DFT results

Within r2SCAN+D4, LaN<sub>2</sub>OTa (Ima2) is found to have an average volume per atom of 13.3 Å³/atom. RbEuF3 (Pnma) was studied in DFT-PBE, where its average volume per atom equals 21.2 Å³/atom. Within r2SCAN+rVV10, HfLi<sub>2</sub>S<sub>3</sub> (C2/m) is found to have an average volume per atom of 17.5 Å³/atom. Within r2SCAN+U, F<sub>6</sub>MnPb<sub>2</sub> (Cmce) is found to have an average volume per atom of 14.2 Å³/atom. Within LAK, Li5Zn2P3 (Imm2) is found to have an average volume per atom of 14.9 Å³/atom. Within DFT-PBE, tetragonal GaMn<sub>2</sub>Pt is found to have an average volume per atom of 13.9 Å³/atom. Within DFT-r2SCAN, BiCs<sub>2</sub>In (P4<sub>1</sub>) is found to have an average volume per atom of 49.2 Å³/atom. LaTe<sub>4</sub>Tl (P4/nbm) was studied in r2SCAN+rVV10, where its average volume per atom equals 34.8 Å³/atom.